PbCuPF in P4/mmm
functional: PBE
elastic Debye temperature θ_D: 242.0 K

LiTaO3 in R-3c
functional: LDA
remark: doubtful
lattice constant c: 13.52 Å
expt.: a = 5.22, c = 13.763 Å (trigonal)

monoclinic BiBaO3 in C2/m, no. 12, +3.38% shear strain between [100] and [010]
functional: PBE+D4
density of states N(E) averaged over approximately E_F ± 0.2 eV: 0.043 states/eV per atom
total energy per atom referenced to zero strain: 2.117 meV atom⁻¹
shearing stress (τ): 1.039 GPa

In3Au3N2Sb2 in P4mm, no. 99, at 0.5 GPa
functional: PBEsol
mean atomic volume: 20.0 Å³ per atom

ordered NbSe1.5Te0.5 in P3m1, no. 156
functional: r2SCAN+rVV10
density of states N(E) averaged over approximately E_F ± 0.2 eV: 0.924 states/eV per atom

cubic SrF2, -2% biaxial strain in the (110) plane
functional: PET-OMat-S (machine-learned potential)
total energy per atom referenced to zero strain: 4.892 meV atom⁻¹
mean in-plane stress (negative in compression): -2.389 GPa

SbVSe4 in P6_3/mmc, no. 194, -1.2% biaxial strain in the (0001) plane
functional: PBE+D3(BJ)
ε_⊥ (normal to the (0001) plane): 1.498 %

Cd2SnS2Te in Imm2
functional: PBEsol
density of states N(E) averaged over approximately E_F ± 0.2 eV: 0.193 states/eV per atom

Al2GaPAs2 in P3m1, no. 156, +2.25% biaxial strain in the (0001) plane
functional: HSE06@PBE
calculated direct band gap: 1.403 eV

PdPt3 in Pm-3m
functional: PBE
bulk elastic modulus: 231 GPa

Zn5Hg2S6Se in R3m, no. 160
functional: LDA
formation energy from the elements: -0.69 eV atom⁻¹

rock salt GdN, -1.5% biaxial strain in the (001) plane
functional: PBEsol
net spin moment: 3.50 Bohr magnetons per atom
expt.: unstrained GdN (Fm-3m): saturation moment per atom 3.5 μB

TiNb2TaO8 in Pm
functional: PBE
calculated E_gap: 0.00 eV

NiAl6 in R-3m
functional: SevenNet-l3i5 (machine-learned potential)
mean atomic volume: 15.2 Å³ per atom

MnRbCs2O3 in P2_12_12_1, no. 19
functional: r2SCAN
highest spin moment of any atom: 3.490 μB

CoFe in Pm-3m, no. 221, on the lattice of TiCo
functional: PBE+SOC
highest spin moment of any atom: 2.988 μB
expt.: unstrained CoFe (Pm-3m): ordered moment 2.9 μB (for Fe, ordered alloy, neutron diffraction and magnetometer)

AgCrO2 in C2/m
functional: LDA+U
net spin moment: 0.00 Bohr magnetons per atom

Al2Ag3Co3 in Fmmm, no. 69
functional: EAM (force field)
G_H: 50.30 GPa
E_Hill: 135.2 GPa

ordered Ga0.75Al0.25As in Amm2, no. 38, -1.5% uniaxial strain along [001]
functional: PBE
electron effective mass: 0.03 mₑ

WPtSe2Te2 in P3m1
functional: PBE+D3(BJ)
ρ: 9.786 g/cc
mean NN distance: 2.607 Å
lattice parameter a: 3.466 Å
lattice constant c: 12.92 Å
⟨d⟩ from the Pt site to its 6 NNs: 2.630 Å

ordered AlTe0.25Se0.5S0.25, isolated sheet, +1% uniaxial strain in its plane, at right angles to a shortest lattice vector
functional: PBEsol+D3
hole effective mass (harmonic mean over directions): 0.230 mₑ
total energy per atom referenced to zero strain: 0.539 meV atom⁻¹
2D uniaxial stress σ (positive in tension): 0.657 N/m

orthorhombic Sb2O3 in Pccn, no. 56, +1% biaxial strain in the (010) plane, other dimensions held
functional: PBEsol
hole effective mass (harmonic mean over directions): 0.855 mₑ
total energy per atom referenced to zero strain: 0.688 meV atom⁻¹
mean in-plane stress (negative in compression): 0.745 GPa

ScInN2 in Pmm2
functional: MACE-MPA-0 (machine-learned potential)
bulk elastic modulus: 169 GPa

GaOs2Gd2B2 in C2/c, no. 15
functional: PBE+U
lattice parameter a: 16.54 Å
unit cell dimension b: 5.989 Å
lattice constant c: 10.20 Å
conventional-cell β: 114.7 degrees